the aqueous oxidation of the Si-Si bond of Si(SiH3)2(OH)-SiH3 (a cluster model of silicon) by Br2, 3 further explicit waters, etchant at 1 mol/L, one-step oxidation / ωB97M-V/C-PCM//B3LYP-D4 (remark: this method missed its lab check) / Gibbs energy of the transition state relative to the separated reactants (2 Si-Br bonds form, Si-Si breaks and Br-Br breaks, 25 °C) 79.4 kJ/mol / Gibbs free energy of the product complex relative to the separated reactants at 25 °C -311.9 kJ mol⁻¹
Ge-H bond oxidation by H2O2 in water (SiGe cluster model Ge(SiH3)(OH)2-H), microsolvated by 3 additional waters, 1 mol/L etchant, concerted oxidation / ωB97M-V/SMD//B3LYP-D4 (remark: this method missed its lab check; probably too high, as this functional overestimates saddles with a long O-O bond) / free energy barrier from the separated reactants at 25 °C for forming Ge–O and H–O bonds and breaking Ge–H and O–O bonds with transfer of 4 H 162.2 kJ mol⁻¹
aqueous cleavage of the Si-O bond of Si(CH3)2(OSi(CH3)3)-OSi(CH3)3 by acid hydrolysis with H3O⁺, adduct-free direct pathway, 1 M etchant, 3 added explicit waters / LC-ωPBE-D3(BJ)/SMD//B3LYP-D4 (remark: this method missed its lab check; the vibrations don't confirm a saddle; probably too high, as the hydronium must stay beside the bond) / Gibbs energy of the transition state relative to the separated reactants (Si-O forms, Si-O breaks and H transfer, 25 °C) 91.2 kJ/mol
reaction in water in which the HO2⁻ anion oxidizes the Ge–H bond of the Ge cluster model GeH(GeH3)2-H, no further explicit waters, etchant at 1 mol/L, one-step oxidation / ωB97M-V/SMD//B3LYP-D4 (remark: this method missed its lab check; probably too high, as this functional overestimates saddles with a long O-O bond; with so few waters the separated reactants lie too high, so the etchant seems too reactive) / transition-state free energy relative to infinitely separated reactants at 25 °C (Ge–O and H–O bonds form as Ge–H and O–O bonds break) 113.7 kJ mol⁻¹
oxidative attack of H2O2 on the Ge–Ge bond of the SiGe model cluster GeH(GeH3)(SiH3)-GeH3 in aqueous solution, microsolvated by 3 additional waters, 1 mol/L etchant, concerted oxidation / ωB97M-V/C-PCM//B3LYP-D4 (remark: this method missed its lab check; probably too high, as this functional overestimates saddles with a long O-O bond) / Gibbs energy of the transition state relative to the separated reactants (2 Ge-O bonds form, Ge-Ge breaks, O-O breaks and H transfer, 25 °C) 185.8 kJ/mol
aqueous cleavage of the Zn-O bond of Zn(OH)(H2O)2-OZn(OH)(H2O)2 (a cluster model of an oxide of In, Ga, Zn or Sn, such as IGZO or ITO) by acid hydrolysis with H3O⁺, hydrolytic pathway, 1 M etchant, 3 added explicit waters / LC-ωPBE-D3(BJ)/SMD//B3LYP-D4 (remark: this method missed its lab check; includes the metal's uptake of water; the metal may hold too few waters; forms with a further bridge, which can be much lower, were left out) / Gibbs energy of activation Δ‡G from separated reactants (zinc–oxygen bond cleavage, T = 25 °C) -15.0 kJ mol⁻¹ / Gibbs free energy of the product complex relative to the separated reactants at 25 °C -40.3 kJ mol⁻¹
Zr(OH)3–OZr(OH)3 + H2O (aqueous Zr–O cleavage assisted by NH3, ZrO2 cluster model), hydrolytic pathway, 1 M etchant, 3 added explicit waters / r2SCAN-D4/SMD//B3LYP-D4 (remark: this method missed its lab check; in ωB97M-V/SMD it lies below a neighboring minimum, so is no barrier from that side; includes the metal's uptake of water; the metal may hold too few waters; forms with a further bridge, which can be much lower, were left out) / Gibbs energy of activation Δ‡G from separated reactants (zirconium–oxygen bond cleavage, T = 25 °C) -26.3 kJ mol⁻¹
Si-H bond oxidation by H2SO5 in aqueous solution (Si cluster model Si(SiH3)3-H), +3 explicit H2O, [preassociated etchant] = 1 M, one-step oxidation / ωB97M-V/C-PCM//B3LYP-D4 (remark: this method missed its lab check; probably too high, as this functional overestimates saddles with a long O-O bond) / Gibbs energy of the transition state relative to the separated reactants (Si-O forms, H-O forms, Si-H breaks, O-O breaks and H transfer, 25 °C) 148.9 kJ/mol
the aqueous cleavage of the Zr-N bond of Zr(OH)3-NHZr(OH)3 (a cluster model of the oxidised surface of a nitride of Zr) by water, 3 further explicit waters, in pure water, hydrolysis / ωB97M-V/SMD//B3LYP-D4 (remark: this method missed its lab check; no saddle was found, so a constrained structure stands in for it; includes the metal's uptake of water; the metal may hold too few waters; forms with a further bridge, which can be much lower, were left out) / Gibbs energy of activation Δ‡G from separated reactants (zirconium–nitrogen bond cleavage, T = 25 °C) -92.8 kJ mol⁻¹
the aqueous cleavage of the Si-O bond of Si(CH3)3-OH (a cluster model of a low-k organosilicate) by H3PO4, 3 further explicit waters, etchant at 1 mol/L, direct path with no adduct / PBE0-D3(BJ)/SMD//B3LYP-D4 (remark: this method missed its lab check; a structure keeps a stray imaginary mode) / Gibbs energy of the transition state relative to the separated reactants (Si-O forms and Si-O breaks, 25 °C) 92.9 kJ/mol
Si(GeH3)2(SiH3)-H + CH3CO3H reaction in water (Si-H bond oxidation, SiGe cluster model), microsolvated by 3 additional waters, 1 mol/L etchant, concerted oxidation / ωB97M-V/C-PCM//B3LYP-D4 (remark: this method missed its lab check; probably too high, as this functional overestimates saddles with a long O-O bond) / Gibbs energy of the transition state relative to the separated reactants (Si-O forms, H-O forms, Si-H breaks, O-O breaks and H transfer, 25 °C) 157.2 kJ/mol
Ge-H bond oxidation by H2O2 in water (SiGe cluster model Ge(SiH3)2(OH)-H), microsolvated by 3 additional waters, 1 mol/L etchant, concerted oxidation / ωB97M-V/SMD//B3LYP-D4 (remark: this method missed its lab check; probably too high, as this functional overestimates saddles with a long O-O bond) / free energy barrier from the separated reactants at 25 °C for forming Ge–O and H–O bonds and breaking Ge–H and O–O bonds with transfer of 3 H 154.0 kJ mol⁻¹